{"formula": "V3O5F", "sg": "P2/m", "xc": "r2SCAN+U", "average Bader charge of V [e]": 2.16, "average Bader charge of O [e]": -1.14, "average Bader charge of F [e]": -0.77}
{"formula": "RaHfB2O6", "sg": "R-3c", "xc": "r2SCAN", "Eg (r2SCAN, no SOC) [eV]": 5.01}